{"compound": "SnCaN2", "space_group": "R-3m", "method": "r²SCAN+rVV10", "mass per unit volume [g/cm3]": 5.99, "atomization energy per atom [eV/atom]": 4.52}
{"compound": "Ir4Si3", "space_group": "Pnma", "method": "DFT-r2SCAN", "mass per unit volume [g/cm3]": 14.50, "energy relative to competing phases [meV atom⁻¹]": 162, "atomization energy per atom [eV/atom]": 6.60, "density of states at the Fermi level [per eV per atom]": 0.20}
{"compound": "cesium auride", "space_group": "P2_13", "method": "DFT-r2SCAN", "mass per unit volume [g/cm3]": 6.71, "energy relative to competing phases [meV atom⁻¹]": 77, "atomization energy per atom [eV/atom]": 2.34, "experimental value": "CsAu (CsCl type, Pm-3m): density 7.065 g/cm³"}
{"compound": "Sc2MnAlBi", "space_group": "P2/m", "method": "r²SCAN+rVV10", "mass per unit volume [g/cm3]": 5.78, "energy relative to competing phases [meV atom⁻¹]": 167, "atomization energy per atom [eV/atom]": 4.06, "density of states at the Fermi level [per eV per atom]": 0.51}
{"compound": "FeTi2N", "space_group": "P4/nmm", "method": "DFT-r2SCAN", "mass per unit volume [g/cm3]": 6.02, "energy relative to competing phases [meV atom⁻¹]": 52, "atomization energy per atom [eV/atom]": 5.78, "density of states at the Fermi level [per eV per atom]": 0.46}
{"compound": "Ge3MoN4", "space_group": "Pmc21", "method": "r²SCAN+rVV10", "mass per unit volume [g/cm3]": 6.22, "energy relative to competing phases [meV atom⁻¹]": 16, "atomization energy per atom [eV/atom]": 4.98, "density of states at the Fermi level [per eV per atom]": 0.07}
{"compound": "Be6Cu3Co5", "space_group": "P4/mmm", "method": "DFT-PBEsol", "mass per unit volume [g/cm3]": 7.06, "energy relative to competing phases [meV atom⁻¹]": 57, "density of states at the Fermi level [per eV per atom]": 0.66}
{"compound": "Ba3O2(O2)", "space_group": "P21/c", "method": "DFT-r2SCAN", "mass per unit volume [g/cm3]": 5.83, "energy relative to competing phases [meV atom⁻¹]": 12, "atomization energy per atom [eV/atom]": 4.96}
{"compound": "Zr2SiSe6", "space_group": "P21/m", "method": "r²SCAN+rVV10", "mass per unit volume [g/cm3]": 4.91, "energy relative to competing phases [meV atom⁻¹]": 81, "atomization energy per atom [eV/atom]": 4.80}
{"compound": "Hf2Si3Bi2", "space_group": "P2_1/c", "method": "r²SCAN+rVV10", "mass per unit volume [g/cm3]": 9.47, "energy relative to competing phases [meV atom⁻¹]": 90, "atomization energy per atom [eV/atom]": 5.12, "density of states at the Fermi level [per eV per atom]": 0.33}
{"compound": "SnMgLa2O6", "space_group": "P2_1/c", "method": "DFT-r2SCAN", "mass per unit volume [g/cm3]": 6.61, "energy relative to competing phases [meV atom⁻¹]": -13, "atomization energy per atom [eV/atom]": 6.06}
{"compound": "GaGeBi2", "space_group": "P-3m1", "method": "r²SCAN+rVV10", "mass per unit volume [g/cm3]": 7.73, "energy relative to competing phases [meV atom⁻¹]": 60, "atomization energy per atom [eV/atom]": 2.99, "density of states at the Fermi level [per eV per atom]": 0.17}
{"compound": "Mn2PtAl", "space_group": "Pmmn", "method": "DFT-r2SCAN", "mass per unit volume [g/cm3]": 9.59, "energy relative to competing phases [meV atom⁻¹]": -15, "atomization energy per atom [eV/atom]": 4.58, "density of states at the Fermi level [per eV per atom]": 0.39}
{"compound": "Ti2SrH6", "space_group": "R-3m", "method": "DFT-r2SCAN", "mass per unit volume [g/cm3]": 3.67, "energy relative to competing phases [meV atom⁻¹]": 68, "atomization energy per atom [eV/atom]": 3.31, "density of states at the Fermi level [per eV per atom]": 0.15}
{"compound": "RuFeGe", "space_group": "Pnma", "method": "DFT-r2SCAN", "mass per unit volume [g/cm3]": 9.50, "energy relative to competing phases [meV atom⁻¹]": 116, "atomization energy per atom [eV/atom]": 5.05, "density of states at the Fermi level [per eV per atom]": 0.54}
{"compound": "ZrGe7", "space_group": "Imma", "method": "DFT-r2SCAN", "mass per unit volume [g/cm3]": 5.62, "energy relative to competing phases [meV atom⁻¹]": 155, "atomization energy per atom [eV/atom]": 4.19, "density of states at the Fermi level [per eV per atom]": 0.31}